Calculated properties

optB88-vdW//r2SCAN+rVV10 predicts that the reaction RuO4 → RuO3* + O* at a full inhibitor layer of 1-hexyne (bound by BuCCH → C6H9* + ½ H2; 6.3 per nm²) on clean ruthenium (0001) surface (slab cell with a surface area of 1.57 nm²) (remark: not checked against measurements; other bonds change too) has a reaction energy (from the separated reactants to the adsorbed products) of 0.02 eV.
ωB97M-V//r2SCAN+rVV10 predicts that the reaction O-H* + RuCp2 → O-Ru(C5H5)* + CpH (RuCp2 = bis(cyclopentadienyl)ruthenium) on amorphous Si2N2O with 1.7 NH2, 3.4 OH and 3.4 NH per nm² (1.18 nm² cell) (remark: not checked against measurements; its edge-sharing tetrahedra may be unusually reactive; one patch of a glass that a learned potential made; the slab has a lower form) has a reaction energy (from the separated reactants to the adsorbed products) of 0.84 eV, a reaction energy (from the separated reactants to the separated products) of 2.37 eV and a desorption energy of the gaseous product of 1.52 eV.
optB88-vdW//r2SCAN+rVV10 gives the reaction Ru(EtCp)2 → C14H17Ru* + H* (by C-H scission, on the surface's metal atoms; Ru(EtCp)2 = bis(ethylcyclopentadienyl)ruthenium) at a full inhibitor layer of butanethiol (bound by BuSH → C4H9S* + ½ H2; 5.0 per nm²), less one molecule per cell, on Mo(110), with half a layer of O in threefold hollows (2×1) (1.82 nm² cell) (remark: not checked against measurements; the reference layer relaxed to a lower form) a reaction energy (from the separated reactants to the adsorbed products) of 1.38 eV.
optB88-vdW//r2SCAN+rVV10 gives the reaction [C4H10Si]H* + MoCl5 → [C4H10Si]MoCl4* + HCl at a full inhibitor layer of butylsilane (bound by SiH3(nBu) → SiC4H11* + ½ H2; 5.6 per nm²), less one molecule per cell, on clean TiN (100) facet (slab cell with a surface area of 1.78 nm²) (remark: not checked against measurements; other bonds change too) a reaction energy (from the separated reactants to the separated products) of 0.57 eV.